{"compound": "(11-20) MgZnO2 surface", "space_group": "P3m1, trigonal", "system": "film 8.2 angstroms in thickness", "method": "PBEsol+D3", "remark": "doubtful: it includes the strain energy of another functional's geometry", "specific surface energy [J m-2]": 1.6}
{"compound": "(001) RuRh surface", "space_group": "C2/m, monoclinic", "system": "film 8.2 angstroms in thickness", "method": "SevenNet-0 (machine-learned potential)", "specific surface energy [J m-2]": 2.2}
{"compound": "(11-20) CdZn4S5 surface", "space_group": "R3m, rhombohedral", "system": "film 5.8 angstroms in thickness", "method": "PET-MAD-S 1.6 (machine-learned potential)", "specific surface energy [J m-2]": 0.5}
{"compound": "ZnSiN2 (zinc silicon nitride)", "space_group": "R3m, rhombohedral", "system": "(11-20) slab, film 6.1 angstroms in thickness", "method": "MACE-MPA-0 (machine-learned potential)", "specific surface energy [J m-2]": 1.0}
{"compound": "(100) Sc3CoC4 surface", "space_group": "Immm, orthorhombic", "system": "film 3.4 angstroms in thickness", "method": "CHGNet 0.3.0 (machine-learned potential)", "specific surface energy [J m-2]": 1.3}
{"compound": "(010) Y2Sc2AlPN4 surface", "space_group": "Imm2, orthorhombic", "system": "film 6.8 angstroms in thickness", "method": "PET-OMat-S (machine-learned potential)", "specific surface energy [J m-2]": 1.0}
{"compound": "GeSiO4", "space_group": "I41md", "system": "(110) surface, 8.6 Å film", "method": "RPBE", "specific surface energy [J m-2]": 0.6}
{"compound": "(111) L12 PtNi3 surface", "system": "film 8.4 angstroms in thickness", "method": "r2SCAN", "remark": "doubtful: it includes the strain energy of another functional's geometry", "specific surface energy [J m-2]": 1.9}